compound, space group, case, functional, result
Y2ScGe2, P4/mbm, "(100) face, 10.9 Å thick layer", hybrid DFT (HSE06), density of states within about 0.2 eV of the Fermi level 0.615 states/eV per atom
BaFeRhP2, I-4m2, -, SevenNet-0 (machine-learned potential), shear modulus (Hill average) 24.28 GPa; Young's modulus (Hill average) 64.82 GPa; elastic constant C11 116.6 GPa; elastic constant C12 53.33 GPa; elastic constant C13 45.06 GPa; elastic constant C33 81.05 GPa
ordered Sn0.4Ge0.6, C2, "substitutional Bi impurity at the Sn site (BiSn) (next to 2 Ge and 2 Sn), 1 of 12 replaced", DFT (r2SCAN), substitution energy 0.8 eV
Ba2Zn2O2SeTe, P3m1, -, DFT (r2SCAN), computed widest gap near the Fermi level 1.477 eV; computed gap between filled and empty levels 1.477 eV